When the (10-10) surface of Fe2Si (P-3m1) (13.6 Å film) is calculated with LDA, the electronic DOS in a window of about ±0.2 eV centered on the Fermi energy is 0.775 states/eV per atom, the spin polarisation in the vicinity of the Fermi level is 0.10 % and the max. atomic spin moment ms is 2.545 μB. When tetragonal intermetallic FeMn(101) surface (P4/mmm) (4.0 Å slab) is calculated with LDA (remark: doubtful), the electronic DOS in a window of about ±0.2 eV centered on the Fermi energy is 1.182 states/eV per atom. When the (111) surface of Ni (Fm-3m) (8.0 Å film) is calculated with PBEsol, the electronic DOS in a window of about ±0.2 eV centered on the Fermi energy is 1.777 states/eV per atom, the spin polarisation in the vicinity of the Fermi level is -81.09 % and the max. atomic spin moment ms is 0.655 μB. When orthorhombic lithium niobium oxide LiNb2O5(010) surface (Pmmn) (6.1 Å slab) is calculated with PBE (remark: doubtful), the electronic DOS in a window of about ±0.2 eV centered on the Fermi energy is 0.253 states/eV per atom. We ran revPBE on orthorhombic palladium platinum silicide PdPtSi2(100) surface (Pmn21) (3.6 Å slab) and found that its electronic DOS in a window of about ±0.2 eV centered on the Fermi energy is 0.625 states/eV per atom. We ran PBE on orthorhombic nickel monosilicide(001) surface (Pmmn) (9.4 Å slab) and found that its electronic DOS in a window of about ±0.2 eV centered on the Fermi energy is 0.452 states/eV per atom. When hexagonal intermetallic CoCu(11-20) surface (P-6m2) (7.4 Å slab) is calculated with r2SCAN, the electronic DOS in a window of about ±0.2 eV centered on the Fermi energy is 0.509 states/eV per atom, the spin polarisation in the vicinity of the Fermi level is -45.49 % and the max. atomic spin moment ms is 2.038 μB. When monoclinic Hf6CN5(100) surface (C2/m) (20.3 Å slab) is calculated with LDA, the electronic DOS in a window of about ±0.2 eV centered on the Fermi energy is 0.266 states/eV per atom.